Crystal; Symmetry; Case; Method; Remark; Result
C1 Hf1 N3 V3; No. 38; -; DFT-r2SCAN; -; mean atomic volume 9.6 Å³/atom
Cu2 Ni1 W1; No. 139; -; SevenNet-0 (machine-learned potential); -; minimum optical phonon frequency ω_min at the Γ point (imaginary modes negative) 114.7 cm⁻¹
half-Heusler TaFeSb; -; +1.6% biaxial strain in the (111) plane; PET-OMat-S (machine-learned potential); -; "elastic strain energy 6.870 meV per atom; half-trace of the in-plane stress tensor (compression negative) 3.970 GPa"
Mo2N; Pmmn; -; DFT-r2SCAN; -; "electron-phonon interaction constant lambda 0.437; electronic mean free path ℓ at room temperature 5.567 nm"
Ni5 V1; No. 65; -; HISS; -; mean atomic volume 10.5 Å³/atom
Ba2 Nb2 O7; No. 12; -; DFT (LDA); -; theoretical direct gap Eg,dir 4.205 eV
V2Al; Cmcm; +3% biaxial strain in the (010) plane, other dimensions held; DFT-HSE06; without LO-TO splitting; maximum zone-center phonon frequency (no LO-TO splitting) 355 cm⁻¹
Br5 K1 Na4; No. 166; on the lattice of KNa4Cl5; DFT-r2SCAN; -; theoretical direct gap Eg,dir 5.502 eV